Calculated properties

compound & space group & theory & result \\
\hline
trigonal Ti₆ON₂ & #162 & r²SCAN & modulus of elasticity in shear 103 GPa; E-modulus 263 GPa; Poisson's ratio ν 0.27; calculated density 4.99 g cm⁻³; bulk modulus B 193 GPa; universal anisotropic index 2.5 \\
triclinic C₁₄H₁₀Hg₂S₂ & #2 & r²SCAN+rVV10 shifted to the HSE06 gap & refractive index at 589 nm for light polarized at 30° to a 1.74; refractive index at 31° from [001] at a wavelength of 589 nm 2.04; refractive index n at 54° from [010] (λ = 589 nm) 3.38 \\